At the DFT (PBE) level, a 2D slab of MoWS₄ shows a CBM depth below vacuum of 4.16 eV.
According to r2SCAN meta-GGA, GaAl₂AsSb₂ in No. 44 (1.5 GPa) (remark: without LO-TO splitting) has a highest Γ-point phonon frequency of 362 1/cm.
At the rev-vdW-DF2 level, GaGe₂SbTe₅ in No. 156 shows an E_f of -0.12 eV atom⁻¹.
At the rSCAN level, a 2D slab of Bi₃SbSe₆ (remark: doubtful) shows a CBM depth below vacuum of 5.08 eV.
According to HSE06@PBE, Sn₃Ge₃N₈ in No. 146 has a computed electronic band gap of 1.45 eV.
At the vdW-DF-cx level, AlB5N3As3 in Cm (remark: doubtful: it includes the strain energy of another functional's geometry) shows an E_f of -0.29 eV atom⁻¹.
According to DFT (PBE), Zr₂CIn MAX phase has a volume per atom of 18.5 Å3/atom.
At the PET-MAD-S 1.6 (machine-learned potential) level, NbAl₅ in No. 164 shows a volume per atom of 16.4 Å3/atom.
At the r2SCAN meta-GGA level, Bi₂Os₂O₇ pyrochlore (+1.5% equibiaxial strain in (001)) shows a density ρ of 10.66 g/cm^3, a mean nearest-neighbour distance of 2.078 Å, a maximum first-shell bond length around osmium of 2.020 Å and a perpendicular strain ε_⊥ along the (001) normal of -1.377 %.
According to RPBE, a 2D slab of TaNBr has a density of states N(E) averaged over approximately E_F ± 0.2 eV of 1.064 states/eV per atom.
According to r²SCAN+SOC, HfTi₂W₃N₆ in No. 156 has a density of states N(E) averaged over approximately E_F ± 0.4 eV of 0.358 states/eV per atom.
According to r2SCAN meta-GGA, Al₃As₂Sb in No. 8 has a volume per atom of 24.9 Å3/atom.